Task: estimate the ωB97M-V//ωB97X-D3(BJ) result for gaseous Ta(CH2Ph)Cl4 (name: (benzyl)tetrachlorotantalum).
Answer: Ta 5d share of the extra electron's orbital in the relaxed anion 73 %, Cl 3p share of the extra electron's orbital in the relaxed anion 18 %, share of the extra electron's orbital in the relaxed anion that lies outside the free atoms' occupied shells 6 % and root-mean-square radius of the extra electron's orbital in the relaxed anion 1.7 Å

Task: estimate the ωB97M-V//ωB97X-D3(BJ) result for gaseous TaO2(OH) (name: hydroxodioxotantalum).
Answer: Ta 5d share of the extra electron's orbital in the relaxed anion 42 %, Ta 6s share of the extra electron's orbital in the relaxed anion 41 %, O 2p share of the extra electron's orbital in the relaxed anion 5 %, share of the extra electron's orbital in the relaxed anion that lies outside the free atoms' occupied shells 11 % and root-mean-square radius of the extra electron's orbital in the relaxed anion 1.7 Å

Q: What does ωB97M-V//ωB97X-D3(BJ) give for gaseous TaMeCl3 (name: trichloro(methyl)tantalum) (remark: a ground state's spin is unsure)?
A: The Ta 5d share of the extra electron's orbital in the relaxed anion is 75 %, the Cl 3p share of the extra electron's orbital in the relaxed anion is 16 %, the share of the extra electron's orbital in the relaxed anion that lies outside the free atoms' occupied shells is 7 % and the root-mean-square radius of the extra electron's orbital in the relaxed anion is 1.6 Å.

Q: What does ωB97M-V//ωB97X-D3(BJ) give for gaseous TaCl5(PMe3) (name: pentachloro(trimethylphosphine)tantalum)?
A: The Ta 5d share of the extra electron's orbital in the relaxed anion is 69 %, the Cl 3p share of the extra electron's orbital in the relaxed anion is 23 %, the share of the extra electron's orbital in the relaxed anion that lies outside the free atoms' occupied shells is 7 % and the root-mean-square radius of the extra electron's orbital in the relaxed anion is 1.8 Å.

Q: What does ωB97M-V//ωB97X-D3(BJ) give for gaseous Ta(NEt2) (name: (diethylamido)tantalum)?
A: The Ta 5d share of the extra electron's orbital in the relaxed anion is 98 % and the root-mean-square radius of the extra electron's orbital in the relaxed anion is 1.5 Å.

Task: estimate the ωB97M-V//ωB97X-D3(BJ) result for gaseous TaCl4Br (name: bromotetrachlorotantalum).
Answer: Ta 5d share of the extra electron's orbital in the relaxed anion 68 %, Cl 3p share of the extra electron's orbital in the relaxed anion 18 %, Br 4p share of the extra electron's orbital in the relaxed anion 7 %, share of the extra electron's orbital in the relaxed anion that lies outside the free atoms' occupied shells 7 % and root-mean-square radius of the extra electron's orbital in the relaxed anion 1.7 Å

Q: What does ωB97M-V//ωB97X-D3(BJ) give for gaseous TaF5(NH3) (name: amminepentafluorotantalum)?
A: The Ta 5d share of the extra electron's orbital in the relaxed anion is 70 %, the F 2p share of the extra electron's orbital in the relaxed anion is 17 %, the share of the extra electron's orbital in the relaxed anion that lies outside the free atoms' occupied shells is 10 % and the root-mean-square radius of the extra electron's orbital in the relaxed anion is 1.4 Å.

Q: What does ωB97M-V//ωB97X-D3(BJ) give for gaseous TaCl5(NHMe2) (name: pentachloro(dimethylamine)tantalum)?
A: The Ta 5d share of the extra electron's orbital in the relaxed anion is 70 %, the Cl 3p share of the extra electron's orbital in the relaxed anion is 23 %, the share of the extra electron's orbital in the relaxed anion that lies outside the free atoms' occupied shells is 7 % and the root-mean-square radius of the extra electron's orbital in the relaxed anion is 1.7 Å.

Q: What does ωB97M-V//ωB97X-D3(BJ) give for gaseous Ta(NEt)F3 (name: (ethylimido)trifluorotantalum)?
A: The Ta 5d share of the extra electron's orbital in the relaxed anion is 55 %, the Ta 6s share of the extra electron's orbital in the relaxed anion is 28 %, the F 2p share of the extra electron's orbital in the relaxed anion is 7 %, the share of the extra electron's orbital in the relaxed anion that lies outside the free atoms' occupied shells is 5 % and the root-mean-square radius of the extra electron's orbital in the relaxed anion is 1.7 Å.

Task: estimate the ωB97M-V//ωB97X-D3(BJ) result for gaseous TaO2I (name: iododioxotantalum).
Answer: Ta 5d share of the extra electron's orbital in the relaxed anion 53 %, Ta 6s share of the extra electron's orbital in the relaxed anion 35 %, O 2p share of the extra electron's orbital in the relaxed anion 4 %, share of the extra electron's orbital in the relaxed anion that lies outside the free atoms' occupied shells 6 % and root-mean-square radius of the extra electron's orbital in the relaxed anion 1.7 Å

Q: What does ωB97M-V//ωB97X-D3(BJ) give for gaseous Ta(SH) (name: (sulfanyl)tantalum)?
A: The Ta 5d share of the extra electron's orbital in the relaxed anion is 97 % and the root-mean-square radius of the extra electron's orbital in the relaxed anion is 1.5 Å.

Q: What does ωB97M-V//ωB97X-D3(BJ) give for gaseous TaEtCl4 (name: tetrachloro(ethyl)tantalum)?
A: The Ta 5d share of the extra electron's orbital in the relaxed anion is 72 %, the Cl 3p share of the extra electron's orbital in the relaxed anion is 19 %, the share of the extra electron's orbital in the relaxed anion that lies outside the free atoms' occupied shells is 6 % and the root-mean-square radius of the extra electron's orbital in the relaxed anion is 1.7 Å.